Computed values

Crystal  Space group  Case  Functional  Remark  Result
Zn (0001) deposited on SrO-terminated SrTiO3 (001) (cubic perovskite type)  -  -  r2SCAN+rVV10  this method failed a lab check: a work of adhesion's change between two substrates  wetting angle θ 86 degrees
non-crystalline Al28.57Mg14.29O57.14 (at.%)  -  Cr_Mg center  HSE  this method failed its lab check; a learned potential made the glass; often metastable  σ of ε(+3/+2) − E_VBM over sites 0.65 eV; σ of ε(0/-1) − E_VBM over sites 0.26 eV
Ba4CdRu3O12  C2/m, No. 12  -  r2SCAN shifted to the HSE06 gap  -  optical absorption coefficient for vertical transitions at a wavelength of 589 nm 4.6 per μm
Ba3AsN  C2/m, No. 12  electrons as charge carriers  HSE06+SOC  -  absolute Seebeck coefficient S(T = 300 K) at doping level N = 1e+18 cm⁻³ -431 μV/K; absolute Seebeck coefficient S(T = 300 K) at doping level N = 1e+19 cm⁻³ -250 μV/K; absolute Seebeck coefficient S(T = 300 K) at doping level N = 1e+20 cm⁻³ -124 μV/K; absolute Seebeck coefficient S(T = 300 K) at doping level N = 1e+21 cm⁻³ -42 μV/K